Simulation summary

Formula & Space group & Case & Theory & Remark & Formation energy E$_f$ [eV] \\
\hline
In1 Ni2 Sn4 Y4 & P$\bar{1}$ & neutral vacant yttrium site (Va$_{Y}$) (16-fold site), vs. pure elements, 33 atoms/cell & r²SCAN+rVV10 & - & 3.4 \\
Al3 As4 In3 Sb2 & Cm & neutral antimony on the indium site (Sb$_{In}$) (next to 3 As and 1 Sb), vs. pure elements, 36 atoms/cell & rev-vdW-DF2 & - & 1.4 \\
Al3 Au4 Ca2 In1 & P$\bar{4}$m2 & neutral calcium self-interstitial (Ca$_{i}$), vs. pure elements, 30 atoms/cell & optB88-vdW & doubtful: it includes the strain energy of another functional's geometry & 1.7 \\
Al2 Fe2 Ir1 Rh1 Ti2 & P$\bar{4}$m2 & neutral iridium on the aluminum site (Ir$_{Al}$), vs. pure elements, 32 atoms/cell & MS1 & doubtful: it includes the strain energy of another functional's geometry & 3.6 \\
Bi1 In1 Pt5 & P4/mmm & neutral vacant platinum site (Va$_{Pt}$) (10-fold site), vs. pure elements, 28 atoms/cell & GGA-PBEsol & - & 0.8 \\
Nb2 Ni3 Rh3 & Pmmm & neutral rhodium on the nickel site (Rh$_{Ni}$) (next to 4 Nb, 2 Ni and 6 Rh), vs. pure elements, 32 atoms/cell & r²SCAN & - & -0.2 \\
Cd1 Hg3 Te6 Zn2 & Pm & neutral vacant zinc site (Va$_{Zn}$) (site 1 of 2), vs. pure elements, 24 atoms/cell & r²SCAN & - & 2.3 \\
Ag4 Ga1 Sn1 & C2/m & neutral boron interstitial (B$_{i}$), vs. pure elements, 24 atoms/cell & r²SCAN+SOC & doubtful: it includes the strain energy of another functional's geometry & 1.9 \\
Au4 Ga3 La2 Sb1 & P$\bar{4}$m2 & neutral vacant lanthanum site (Va$_{La}$), vs. pure elements, 30 atoms/cell & BEEF-vdW & doubtful: it includes the strain energy of another functional's geometry & 3.5 \\
Al2 La1 Mg1 Pt4 & R$\bar{3}$m & neutral platinum self-interstitial (Pt$_{i}$), vs. pure elements, 32 atoms/cell & r²SCAN+SOC & - & 0.5 \\
Au1 Sc4 Se3 & P2/c & neutral vacant gold site (Va$_{Au}$), vs. pure elements, 32 atoms/cell & r²SCAN & - & 2.1 \\
Ge1 La2 Pt4 Si3 & P$\bar{4}$m2 & neutral platinum on the silicon site (Pt$_{Si}$) (5-fold site), vs. pure elements, 30 atoms/cell & GGA-PBEsol & - & 1.4 \\
C3 Si5 & I$\bar{4}$2m & neutral vacant carbon site (Va$_{C}$) (site 2 of 2), 40-atom simulation cell, C-rich chemical potentials & r²SCAN & - & 0.0 \\
InGaN2 & Cc & neutral In vacancy (site 1 of 2), 32-atom cell, from the pure elements & r²SCAN & - & 6.0 \\
Ba1 Fe1 P2 Rh1 & I$\bar{4}$m2 & neutral rhodium on the iron site (Rh$_{Fe}$), vs. pure elements, 25 atoms/cell & vdW-DF-cx & doubtful: it includes the strain energy of another functional's geometry & -0.6 \\
In1 N8 Sc5 Y2 & R3m & neutral vacant yttrium site (Va$_{Y}$) (site 2 of 2), vs. pure elements, 48 atoms/cell & r²SCAN+rVV10 & doubtful: it includes the strain energy of another functional's geometry & 9.3 \\
Cs2PdI2Br4 & I4/mmm & neutral I-on-Pd antisite, 36-atom cell, from the pure elements & SevenNet-0 (machine-learned potential) & - & 1.1 \\
C2 N2 Nb3 Ta1 & P$\bar{6}$m2 & neutral vacant niobium site (Va$_{Nb}$) (next to 3 C and 3 N), vs. pure elements, 32 atoms/cell & r²SCAN & - & 3.5 \\
La1 S2 Y1 & R$\bar{3}$m & neutral vacant sulfur site (Va$_{S}$), vs. pure elements, 28 atoms/cell & GGA-PBEsol & - & 4.6 \\
S1 Sb1 Ti2 & R3m & neutral oxygen interstitial (O$_{i}$), vs. pure elements, 52 atoms/cell & r²SCAN+D3(BJ)-ATM & - & -1.9 \\
Rb2AgCoCl6 & Fm-3m & neutral Ag-on-Rb antisite, 40-atom cell, from the pure elements & GGA-PBEsol & - & 4.1 \\
Fe2 Ni1 Pt1 & I4/mmm & neutral vacant platinum site (Va$_{Pt}$), vs. pure elements, 32 atoms/cell & GGA-PBEsol & - & 2.9 \\
Ge1 Si9 Sn2 & P1 & neutral tin self-interstitial (Sn$_{i}$), vs. pure elements, 24 atoms/cell & r²SCAN & doubtful & 4.1 \\
Ni7Sn8 & P2/m & neutral Sn interstitial, 30-atom cell, Ni-rich & PET-OMat-S (machine-learned potential) & - & 2.5 \\